Simulation summary

Task: estimate the HSE06 result for Pb3Zn3STe5 (No. 156).
Answer: calculated Eg (direct) 1.889 eV

Task: estimate the PBEsol result for Ga4I7 (No. 166).
Answer: mean atomic volume 38 Å3/atom

Q: What does r2SCAN give for Mo6PtAl (No. 200) (uniaxial strain ε = +2% along [001])?
A: The calculated energy gap is 0.0 eV.

Task: estimate the PBEsol result for Si3CGe2 (No. 156) (-1.5% equibiaxial strain in (10-10), other strain components zero).
Answer: mean nearest-neighbour distance 2.126 angstrom, minimum first-shell distance around Ge 2.281 angstrom and longest center-to-vertex distance in the Ge coordination polyhedron 2.343 angstrom